DFT (PBEsol) run on RuY8 (P-62m, hexagonal), neutral Vac_Y (14-fold site), Y-rich limit, 27-atom supercell finished: formation energy = 2.64 eV
HSE06 hybrid DFT run on ZnCu2Sc3 (P-3m1, trigonal), neutral Vac_Sc (next to 4 Cu and 4 Zn), 36-atom supercell, elemental reference states (remark: doubtful: it includes the strain energy of another functional's geometry) finished: formation energy = 2.34 eV
r²SCAN+D4 run on InCa3O (Pm-3m, cubic), neutral Vac_In, 35-atom supercell, elemental reference states finished: formation energy = 1.92 eV
BEEF-vdW run on rocksalt ScP, neutral Vac_Sc, P-rich limit, 32-atom supercell (remark: doubtful: it includes the strain energy of another functional's geometry) finished: formation energy = 3.08 eV
r2SCAN meta-GGA run on Ag2SiTe3 (P21/c), neutral Ag vacancy (site 1 of 2), 24-atom cell, from the pure elements finished: formation energy = 0.66 eV
r2SCAN meta-GGA run on GaMn4Ge3 (R3, rhombohedral), neutral Vac_Ge, 32-atom supercell, elemental reference states (remark: doubtful: it includes the strain energy of another functional's geometry) finished: formation energy = 1.16 eV
r2SCAN meta-GGA run on Ta3Nb2TiC6 (P1), neutral Ti-on-Nb antisite (site 1 of 2), 24-atom cell, from the pure elements finished: formation energy = -0.90 eV
PET-OMAD-S (machine-learned potential) run on MoW2Ge3Si3 (Cm, monoclinic), neutral Vac_Si (next to 3 Ge, 2 Mo, 2 Si and 3 W), 27-atom supercell, elemental reference states finished: formation energy = 2.00 eV
SevenNet-0 (machine-learned potential) run on IrTiGe (Pnma, orthorhombic), neutral Vac_Ir, 24-atom supercell, elemental reference states finished: formation energy = 1.02 eV
DFT-LDA run on Ni4TiHf2Ge4 (Immm, orthorhombic), neutral Vac_Ge (9-fold site), 33-atom supercell, elemental reference states (remark: doubtful: it includes the strain energy of another functional's geometry) finished: formation energy = 2.78 eV
r²SCAN+SOC run on Mo2WZrS8 (P-6m2, hexagonal), neutral Vac_Mo, 36-atom supercell, elemental reference states (remark: doubtful: it includes the strain energy of another functional's geometry) finished: formation energy = 6.09 eV
r²SCAN+SOC run on CuPtPS2 (Cmc21, orthorhombic), neutral P_S (next to 2 Cu and 2 Pt), 30-atom supercell, elemental reference states (remark: doubtful: it includes the strain energy of another functional's geometry) finished: formation energy = 0.99 eV
PET-OMAD-S+D3(BJ) (machine-learned potential) run on Zn3Hg2CdTe6 (Cm, monoclinic), neutral Vac_Hg (site 2 of 2), 36-atom supercell, elemental reference states finished: formation energy = 1.31 eV
optB88-vdW run on ordered PtSe1.8Te0.2 (P3m1, trigonal), neutral Te_i, 45-atom supercell, elemental reference states (remark: doubtful: it includes the strain energy of another functional's geometry) finished: formation energy = 3.19 eV
DFT (PBEsol) run on GaCuPt2 (I4/mmm, tetragonal), neutral Ga_Cu, 32-atom supercell, elemental reference states finished: formation energy = -0.53 eV
r²SCAN+D3(BJ)+SOC run on V2Pd (Fd-3m), neutral N interstitial, 24-atom cell, Pd-rich finished: formation energy = 0.15 eV
r²SCAN+D3(BJ)-ATM run on Ga7PAs5Sb (Cm, monoclinic), neutral Ga_As (site 3 of 5), 42-atom supercell, elemental reference states (remark: doubtful) finished: formation energy = 2.23 eV
HSE06 hybrid DFT run on Ni4CaAsP2 (P4/mmm, tetragonal), neutral Vac_P, 32-atom supercell, elemental reference states (remark: doubtful: it includes the strain energy of another functional's geometry) finished: formation energy = 1.95 eV
r2SCAN meta-GGA run on In2Cd2O5 (R3m, rhombohedral), neutral Vac_O (site 4 of 5), 36-atom supercell, elemental reference states finished: formation energy = 2.80 eV
PBEsol+D3(BJ) run on Ag4LaMg2Ca (R-3m, rhombohedral), neutral Vac_La, 32-atom supercell, elemental reference states (remark: doubtful: it includes the strain energy of another functional's geometry) finished: formation energy = 2.39 eV
r²SCAN+D3(BJ)-ATM run on InSe2, neutral Se-on-In antisite in a sheet, 24-atom cell, In-rich finished: formation energy = 3.50 eV
SevenNet-l3i5+D3(BJ) (machine-learned potential) run on ordered Ge0.5Si0.5O2 (P-421m, tetragonal), neutral Vac_Si, 24-atom supercell, elemental reference states finished: formation energy = 14.84 eV
DFT (PBEsol) run on Sc4PAsBi2 (P2/m), neutral Sc vacancy (next to 1 As, 3 Bi and 2 P), 32-atom cell, from the pure elements finished: formation energy = 3.30 eV
DFT (PBEsol) run on Ca8As5S (I-4, tetragonal), neutral Vac_As (site 1 of 2), 28-atom supercell, elemental reference states finished: formation energy = 1.42 eV
r2SCAN meta-GGA run on Co6Hf2ZrSi6 (C2/m), neutral Co-on-Si antisite (site 1 of 3), 30-atom cell, from the pure elements finished: formation energy = 2.30 eV
HSE06 hybrid DFT run on SnIn5Sr3Ba2 (P-6m2, hexagonal), neutral Vac_Sr (5-fold site), 33-atom supercell, elemental reference states (remark: doubtful: it includes the strain energy of another functional's geometry) finished: formation energy = 2.07 eV
r2SCAN meta-GGA run on CrV6Ge (Pm-3, cubic), neutral Ge_Cr, 32-atom supercell, elemental reference states finished: formation energy = -1.99 eV
DFT (PBEsol) run on PaP2 (P4/nmm), neutral P vacancy (5-fold site), 24-atom cell, P-rich finished: formation energy = 3.21 eV
DFT (PBEsol) run on CoY2LaSr (P4/mmm, tetragonal), neutral Y_Sr, 30-atom supercell, elemental reference states finished: formation energy = 0.10 eV
DFT (PBEsol) run on ZrAg2Rb2Se2Te2 (C2, monoclinic), neutral Vac_Rb, 36-atom supercell, elemental reference states finished: formation energy = 2.75 eV
DFT-LDA run on ordered In0.875Al0.125Sb (Amm2, orthorhombic), neutral Vac_In (site 2 of 4), 32-atom supercell, elemental reference states (remark: doubtful: it includes the strain energy of another functional's geometry) finished: formation energy = 2.53 eV
HSE06 hybrid DFT run on SnGaMg14 (P-6m2, hexagonal), neutral Ga_Mg (next to 2 Ga and 10 Mg), 32-atom supercell, elemental reference states (remark: doubtful: it includes the strain energy of another functional's geometry) finished: formation energy = -0.18 eV